Computed values

## PtZrS<sub>2</sub>Se<sub>2</sub> (P3m1, no. 156), +1.5% shear strain between [0001] and [1-100]
PBE+rVV10L results
calculated band gap: 0.00 eV

## GaCuRe<sub>2</sub> (P4/mmm, no. 123)
optB88-vdW results
remark: doubtful: it includes the strain energy of another functional's geometry
energy of formation: 0.52 eV per atom

## rhombohedral Al4C3 (R-3m), +4.5% biaxial strain in the (0001) plane, other dimensions held
DFT-PBE results
mean electron mass: 0.30 electron masses

## MgH<sub>2</sub>O<sub>2</sub>, ultrathin sheet
rSCAN results
electron affinity: 0.81 eV

## TiV3O8 (Cmmm)
DFT-PBE results
volume: 10.1 Å³ per atom

## WZrO<sub>5</sub> (Pm, no. 6), +2% biaxial strain in the (001) plane
rev-vdW-DF2 results
volume: 14.0 Å³ per atom

## PbSnO<sub>2</sub> (Pmn2<sub>1</sub>, no. 31)
DFT-PBE results
remark: doubtful: it includes the strain energy of another functional's geometry
energy of formation: -1.07 eV per atom

## SrSi2 (P-3m1), on the lattice of CaSi2
DFT-PBE results
mean distance to the nearest neighbour: 2.603 Å
mean distance from the Sr site to its 6 nearest neighbours: 3.073 Å

## Fe4SnGe7 (Amm2), +2% biaxial strain in the (100) plane, other dimensions held
DFT-PBE results
calculated band gap: 0.00 eV

## Rb3MgMn2F9 (P63/mmc)
DFT-r2SCAN results
net moment: 0.00 μB per atom

## CsCl-type NaCl
DFT (LDA) results
hole mass (harmonic mean over directions): 1.100 m_e

## In<sub>2</sub>Sc<sub>3</sub>Y<sub>2</sub>N<sub>7</sub> (R3m, no. 160), +1% biaxial strain in the (0001) plane, other dimensions held
DFT-PBEsol results
hole mass (harmonic mean over directions): 0.427 m_e
energy relative to the unstrained cell: 3.481 meV/atom
mean in-plane stress, positive in tension: 4.542 GPa

## Co<sub>7</sub>Ti<sub>4</sub>Ge<sub>6</sub> (Im-3m, no. 229), +2% uniaxial strain along [111]
DFT-r2SCAN results
remark: doubtful
density of states within about 0.4 eV of the Fermi level: 0.554 states/eV per atom

## In<sub>2</sub>TlLiC<sub>2</sub> (P-6m2, no. 187)
DFT-PBEsol results
density of states within about 0.2 eV of the Fermi level: 0.229 states/eV per atom
shear modulus (Hill average): 15.98 GPa
Young's modulus (Hill average): 42.42 GPa
elastic constant C11: 75.50 GPa
elastic constant C12: 39.05 GPa
elastic constant C13: 23.54 GPa

## CuPb<sub>2</sub>Tl<sub>2</sub>O<sub>6</sub> (I4/mmm, no. 139)
DFT-PBE results
energy of formation: -0.71 eV per atom

## ZrMgN<sub>2</sub> (R-3m, no. 166)
PET-OMat-S+D3(BJ) (machine-learned potential) results
elastic constant C44: 99.01 GPa
Poisson's ratio (Hill average): 0.214
longitudinal speed of sound in a polycrystal: 8.258 km/s
transverse speed of sound in a polycrystal: 4.979 km/s
elastic Debye temperature: 730.8 K